According to LAK + Landauer transport, the Σ57 (445)[1-10] symmetric tilt grain boundary in CsCl-type NiAl (remark: the same calculation in r2SCAN missed its lab check on pure metals' clean boundaries) has a RA of 0.689 fΩ m², an average electron reflection coefficient of 42.5 % and a Landauer G/A of 0.6176 ×10¹⁵ S/m².
According to r2SCAN meta-GGA, Al in Fm-3m (under a constant hydrostatic pressure of 4 GPa, in shear on (111) along [11-2], other stresses relaxed, stress and strain counted from the hydrostatic state) (remark: past the first instability in r2SCAN) has a separation of the neighboring aluminum atoms pulled apart most when sheared to 17.5% strain of 3.058 Å, a separation of the neighboring aluminum atoms pulled apart most when sheared to 21% strain of 3.121 Å and a separation of the neighboring aluminum atoms pulled apart most when sheared to 24.5% strain of 3.183 Å.
At the r²SCAN+rVV10 level, wurtzite AlN co-doped with Ca (12.5% of cation sites) and Hf (12.5% of cation sites) (stress-free, one quasi-random Al36Ca6Hf6N48 cell, uniform polarization reversal through the layered hexagonal structure) shows an average relative displacement of anions and cations on polarization reversal of 1.118 Å and a path-averaged effective charge of an anion of -3.02 e.
According to r²SCAN-D4/SMD//B3LYP-D4, hydrolytic cleavage of the silicon–carbon bond in Si(OH)3-CH2SiH3 (a molecular model for SiC or SiCO) by liquid water (1 further explicit water, in pure water, direct path with no adduct) (remark: this method missed its lab check) has an activation free energy at 25 °C (largest rise from the reactants or any earlier minimum) of 179.5 kJ/mol and a common logarithm of the transition-state theory (TST) rate per bond per second in pure water at 25 °C of -18.6.
According to LAK on r²SCAN geometries, a Ga atom (bonded to 4 O at 1.81 to 1.88 Å) (the higher in coupling of 2 such) in a-InGaZnO4 model prepared by cooling at 3 K/ps (defect-free, quenched sample 5) (remark: such values missed their lab check; a learned potential made the glass) has a gallium-71 quadrupolar coupling C_Q of 18.5 MHz.
At the rev-vdW-DF2//PBE0-D3(BJ) level, the gas-phase reaction Mo2Br8 → 2 MoBr4 (remark: not checked against measurements; a ground state's spin is unsure) shows a dissociation enthalpy (T = 298 K) of 32.7 kJ/mol.
According to r²SCAN-D4//ωB97X-D3(BJ), gaseous Sn(OH)(dmap) (name: (1-dimethylamino-2-propoxo)(hydroxo)tin) (remark: not checked against measurements; the ion is at best metastable; a dipole-bound anion wouldn't show in this basis) has an adiabatic electron affinity including structural rearrangement of the anion of 0.08 eV.
According to rev-vdW-DF2, an ordered monolayer of the carboxylic acid C12H24O3 (R-COOH → RCOO* + H*, R = 11-hydroxyundecyl, H* on a surface anion) on uncoated Cu2O(111) substrate (4.84 molecules per nm², 3 per cell) (remark: this kind of calculation missed its lab check; such tilts were far too large; a non-stoichiometric surface may be more stable; not every molecule is bonded to the surface; protons moved, so the layer isn't quite the equation's product; includes a rearrangement of the surface) has an average tilt of the tails away from the perpendicular to the surface of 33.7 °.
According to RPBE ΔSCF on r²SCAN+rVV10 geometries, a B atom (in B2H5; bonded to 3 H and B, and to 3 Ru of the surface) of reacted B2H6 (split into B2H5 (on Ru) and H (on Ru)) on bare Ru(0001) surface (coverage 0.99 per nm²) (remark: its lab check passed, but had no case like this; other products may be lower) has a B 1s core-level binding energy (CLBE, Fermi-level reference, aligned to one measured peak) of 189.49 eV.
According to r2SCAN meta-GGA, an O atom (bonded to 3 In and 1 Zn; 3.50 Å from the defect) at interstitial H (charge -1; as a hydroxyl; nearest metals Zn at 2.3 Å, Ga at 2.5 Å, In at 2.7 Å, In at 2.7 Å and In at 2.7 Å) in non-crystalline In–Ga–Zn oxide with [In]:[Ga]:[Zn] = 3:2:1 (remark: not checked against measurements; a learned potential made the glass; it may ionize in a larger cell; metals trap two of the electrons, and in HSE06 such forms are almost never as stable as charge +1; includes a lasting rearrangement of the glass; without the cell's charged background, about 0.2 eV higher per unit of positive charge; with the core hole its sign may differ) has an initial-state contribution to the O 1s binding energy shift from the average over O atoms in the defect-free film of 0.11 eV and a change in the atom's initial-state O 1s binding energy on introducing the defect of -0.63 eV.
According to RPBE at r²SCAN's lattice, the hydrogen-fluorine pair (H_i–F_O) in baddeleyite-type HfO2 (charge -2, at a 4-fold site of O, C1 symmetry, local vibrational mode: the highest of 3) has an ω_harm of 1723 1/cm.
According to CCSD(T)//ωB97X-D3(BJ), the gas-phase ion-pair formation e⁻ + Si(CF3)F → Si(CF3)⁺ (rearranged) + F⁻ + e⁻ (remark: not checked against measurements) has an E_th (thermochemical, 0 K) of 9.49 eV.
According to ωB97M(2)//PBE0-D3(BJ), the gas-phase reaction Pd(Me-amd)2 + H2O → Pd(OH)(Me-amd) + HMe-amd (Me-amd: N,N'-dimethylacetamidinato) (remark: not checked against measurements) has a reaction enthalpy change, ΔH_rxn (298 K) of 143.2 kJ/mol.
According to RPBE, a single adsorbed zinc atom on bare (0001)-oriented theta-TaN terminated by its tantalum plane (remark: the same calculation in r2SCAN+rVV10 missed its lab check on barriers) has a lowest hopping diffusion barrier of 0.207 eV.
According to LAK on r²SCAN geometries, an In atom (bonded to 6 O; 3.83 Å from the defect) at an O vacancy (charge +2; the missing O was bonded to 2 In and 1 Zn; nearest metals In at 2.5 Å, In at 2.5 Å, Zn at 2.6 Å, Ga at 2.7 Å and Ga at 3.4 Å) in amorphous In-Ga-Zn oxide (In:Ga:Zn = 2:1:1) (remark: such values missed their lab check, which had only other elements; a learned potential made the glass) has a C_Q(¹¹⁵In) of 127 MHz.
According to rev-vdW-DF2 with spin-orbit coupling, Janus WSSe (S-W-Se from bottom to top) on monolayer MoSe2 with AbA BaB stacking (sites lettered from the bottom, anions in capitals, strained to a common lattice) (remark: not checked against measurements) has a computed bandgap energy of 1.02 eV.
At the ωB97M-V//ωB97X-D3(BJ) level, the ZrCl(NH2)2⁺ + NH2⁻ channel in the electron-impact ion-pair dissociation of gas-phase ZrCl(NH2)3 (remark: not checked against measurements) shows an E_th (thermochemical, 0 K) of 10.02 eV.
At the LAK ΔSCF on r²SCAN geometries level, a metal with a share of the trapped electrons at interstitial H (charge -1; with two electrons trapped on metals) in non-crystalline In–Ga–Zn oxide with [In]:[Ga]:[Zn] = 5:1:3 (remark: not checked against measurements; a learned potential made the glass; most sites may ionize in a larger cell; most sites include a lasting rearrangement of the glass; most sites are probably less stable than at charge +1) shows a 1σ spread of the Zn 2p core-level binding-energy shift over 5 sites where that atom is Zn of 0.12 eV.
According to DFT-LDA, zinc blende GaN with Sc on 25% of the cation sites (stress-free, one quasi-random Ga36Sc12N48 cell) (remark: not checked against measurements) has an energy relative to the wurtzite phase of 56.1 meV per formula unit.
According to rev-vdW-DF2, Mo(C2H4)Cl4 on Mo(110) (remark: some starts fell apart, so it may be short-lived) has a total net Bader charge summed over the adsorbate atoms of -1.72 e, a work function change upon adsorption at one adsorbate per 1.12 nm² of -0.58 eV and a wavenumber of the stiffest harmonic adsorbate mode of 3135 1/cm.
At the PW6B95-D3(BJ)//ωB97X-D3(BJ) level, the gas-phase formation of SiCl4 and BHCl2 from SiHCl3 and BCl3 via ligand exchange (remark: not checked against measurements) shows an enthalpy change from reactants to products at 298 K of -13.2 kJ/mol.
At the r2SCAN meta-GGA level, Sr on Ti's site in rhombohedral BaTiO3 in R3m shows an unpaired-spin count for q = -1 of 1 and an unpaired-spin count for q = -2 of 0.0.
According to DFT-LDA, wurtzite AlN with Li on 8.33% of the cation sites and Ta on 8.33% of the cation sites (stress-free, one quasi-random Al40Li4Ta4N48 cell) (remark: the same calculation in HSE06 missed its lab check) has a computed bandgap energy (counting any defect levels) of 0.84 eV.
At the ωB97M-V//ωB97X-D3(BJ) level, the gas-phase dissociative ionization e⁻ + ZnEtCl → ZnCl + C2H5⁺ + 2 e⁻ (remark: not checked against measurements) shows an E_th (thermochemical, 0 K) of 10.95 eV.